Calculated properties

With r2SCAN+D3(BJ)-ATM, we obtain for Al6As5P (P31m, #157) a direction-averaged hole mass mh (harmonic mean) of 0.352 m₀, a G_VRH of 44.86 GPa, an E_VRH of 113.4 GPa, a maximum zone-centre vibrational frequency of the computational cell of 416.7 cm^-1 and a mixing energy relative to AlP and AlAs in the P63mc structure of 1.851 meV/atom.
With SCAN, we obtain for Si3GeN4O2 (P1, #1) (remark: doubtful) a direction-averaged hole mass mh (harmonic mean) of 2.819 m₀.
Calculations on Ag2AlGaTe4 (I-4, #82) with WC yield a direction-averaged hole mass mh (harmonic mean) of 0.137 m₀.
With DFT (LDA), we obtain for Cd2As3P (C2) a direction-averaged hole mass mh (harmonic mean) of 0.177 m₀, a G_VRH of 24.05 GPa, an E_VRH of 62.33 GPa, a maximum zone-centre vibrational frequency of the computational cell of 367.5 cm^-1, a mixing energy relative to CdAs2 and CdP2 in the I4122 structure of 10.11 meV/atom and a νH of 0.296.